DFT results

Q: What does r2SCAN meta-GGA give for W2MoSe2S4 in P-6m2 (remark: signs depend on the cell's orientation)?
A: The second-order NLO tensor element d$_{22}$ is -20.4 pm/V.

Task: estimate the r2SCAN meta-GGA result for CaZnPF in P4/nmm (600 K).
Answer: intragranular κ$_{lat}$ along the a axis (grain size 100 nm) 2.5 W/(m·K), lattice thermal conductivity κ$_L$ of an individual 100 nm crystallite along the b axis 2.5 W/(m·K) and c-axis lattice thermal conductivity of a single 100 nm grain 1.1 W/(m·K)

Task: estimate the r²SCAN+SOC result for holes in Ge4SiS6 in Cc.
Answer: maximum PF/τ at 300 K 7.0 ×10¹⁰ W/(m K² s), maximum PF/τ at 600 K 11 ×10¹⁰ W/(m K² s) and maximum PF/τ at 900 K 14 ×10¹⁰ W/(m K² s)

Q: What does r2SCAN meta-GGA give for CaPtTeO6 in P312?
A: The constant-volume specific heat (Cv, 298 K) is 0.356 J g⁻¹ K⁻¹.

Task: estimate the r2SCAN meta-GGA result for Zr2Cu in I4/mmm.
Answer: average Zr vibrational frequency ω$_{av}$ 151 cm⁻¹ and average Cu vibrational frequency ω$_{av}$ 102 cm⁻¹

Task: estimate the HSE06+SOC result for electrons in the conduction band of X1-Lu$_2$SiO$_5$.
Answer: maximum PF/τ at 300 K 2.8 ×10¹⁰ W/(m K² s), maximum PF/τ at 600 K 7.5 ×10¹⁰ W/(m K² s) and maximum PF/τ at 900 K 13 ×10¹⁰ W/(m K² s)

Q: What does r²SCAN+rVV10 give for InSb-I (600 K)?
A: The κ$_L$ is 6.4 W/(m·K), the phonon thermal conductivity of the isotopically pure crystal is 6.4 W/(m·K), the κ$_{lat}$ (grain size 100 nm) is 3.1 W/(m·K), the lattice component of thermal diffusivity is 5.4 mm²/s, the C$_V$/V is 1.18 MJ/(m³ K) and the anharmonic phonon linewidth as a percentage of phonon frequency (weighted by heat capacity) is 2.6.

Q: What does r2SCAN meta-GGA give for ordered Ba$_{1.5}$Sr$_{0.5}$Sn in Ibam (remark: without LO-TO splitting)?
A: The ω$_{max}$(Γ) is 137 cm⁻¹.

Q: What does r²SCAN+U and HSE06 give for LiMn(SO$_4$)(OH) in P2$_1$/c?
A: The frequency of the highest polar LO mode is 3590 cm⁻¹.

Task: estimate the r2SCAN meta-GGA result for Ag2GeTeO6 in R3.
Answer: highest phonon frequency ω$_{max}$ 702 cm⁻¹, zone-center wavenumber ν$_{LO}$ of the highest longitudinal mode 699 cm⁻¹, average phonon frequency 346 cm⁻¹, Debye temperature from the mean phonon frequency 664 K, largest frequency gap in the phonon band structure 52 cm⁻¹ and zero-point energy 64.4 meV per atom

Task: estimate the r²SCAN+rVV10 result for FeIn$_2$TeSe$_3$ in P1 (remark: without LO-TO splitting).
Answer: ω$_{max}$(Γ) 227 cm⁻¹

Q: What does r2SCAN meta-GGA give for Na$_2$CuP in Cmcm (remark: without LO-TO splitting)?
A: The ω$_{max}$(Γ) is 374 cm⁻¹.

Task: estimate the r2SCAN meta-GGA result for Te 3d in Nb$_2$Te$_3$ in C2/m (reference: NiTe2, in space group 164).
Answer: binding energy E$_B$ (E$_F$ = 0) 572.49 eV, core-level shift -0.13 eV, ΔBE (initial-state contribution) -0.59 eV and core-hole screening contribution to the binding energy shift 0.46 eV

Q: What does r2SCAN meta-GGA give for CuIn3P2S2 in P-4m2?
A: The percentage change in lattice constant a for a volume change of 1% is 0.31 and the percent change in lattice parameter c per 1% change in volume is 0.38.

Q: What does r2SCAN meta-GGA give for HfTi$_2$Ni$_4$Sb$_4$ in I$\bar{4}$2m?
A: The static k value is 24.1.

Task: estimate the PBEsol+SOC result for ZrPtAl in P$\bar{6}$2m.
Answer: maximum phonon energy 42 meV

Task: estimate the r2SCAN meta-GGA result for BaSrCaSeO$_6$ in F$\bar{4}$3m.
Answer: maximum longitudinal piezoelectric modulus e 0.99 C m⁻², largest longitudinal piezoelectric modulus d 8.2 pC/N, maximum shear piezoelectric coefficient d 14.3 pC/N, magnitude of d$_h$ 0.0 pC/N, longitudinal g$_{max}$ 46.5 mV m/N and (k_t²)_max 2.8 %

Task: estimate the r2SCAN meta-GGA result for HoRuSi in Pnma.
Answer: total e–ph coupling constant 0.56, percentage of the electron-phonon coupling constant λ from the three lowest branches 16 %, SC transition temperature with 4f magnetism ignored 2.0 K, anisotropic superconducting T$_c$ neglecting 4f magnetic moments 2.1 K, McMillan T$_c$ neglecting 4f magnetic moments 2.3 K and Allen–Dynes T$_c$ neglecting 4f magnetic moments 2.4 K

Q: What does r2SCAN meta-GGA give for HfV$_4$S$_8$ in P6$_3$/mmc?
A: The mean Hf on-site force constant is 172 N/m, the mean V on-site force constant is 244 N/m and the mean S on-site force constant is 167 N/m.

Task: estimate the r2SCAN meta-GGA result for La2Si2O7 in P1 (remark: signs depend on the cell's orientation).
Answer: second-order NLO tensor element d$_{22}$ 0.74 pm/V, second-order NLO tensor element d$_{12}$ 0.66 pm/V, second-order NLO tensor element d$_{11}$ -0.53 pm/V, second-order NLO tensor element d$_{31}$ 0.46 pm/V, second-order NLO tensor element d$_{33}$ -0.36 pm/V and second-order NLO tensor element d$_{23}$ 0.29 pm/V

Task: estimate the r2SCAN meta-GGA result for LaBiO3 in R-3.
Answer: centre of the most intense infrared absorption band 200 cm⁻¹, integrated molar absorption coefficient of the strongest IR band 1941 km/mol, combined IR intensity of all vibrational modes 5225 km/mol and frequency of the highest polar LO mode 604 cm⁻¹

Q: What does r2SCAN meta-GGA give for VCo2Ni in R-3m?
A: The u$_{rms}$,∥c(V, 298 K) is 0.065 Å, the u$_{rms}$ of V perpendicular to c at 298 K is 0.062 Å, the u$_{rms}$,∥c(Co, 298 K) is 0.060 Å, the u$_{rms}$ of Co perpendicular to c at 298 K is 0.059 Å, the u$_{rms}$,∥c(Ni, 298 K) is 0.064 Å and the u$_{rms}$ of Ni perpendicular to c at 298 K is 0.064 Å.

Q: What does HSE06+SOC give for electrons in the conduction band of Ba$_2$Mg$_2$As$_2$O in C2/m?
A: The maximum PF/τ at 300 K is 3.0 ×10¹⁰ W/(m K² s), the maximum PF/τ at 600 K is 10 ×10¹⁰ W/(m K² s) and the maximum PF/τ at 900 K is 23 ×10¹⁰ W/(m K² s).

Q: What does HSE06+SOC give for electrons in BaTe3 in P-421m?
A: The S (600 K, doping 1e+18 cm⁻³) is -588 μV K⁻¹, the S (600 K, doping 1e+19 cm⁻³) is -392 μV K⁻¹, the S (600 K, doping 1e+20 cm⁻³) is -213 μV K⁻¹ and the S (600 K, doping 1e+21 cm⁻³) is -90 μV K⁻¹.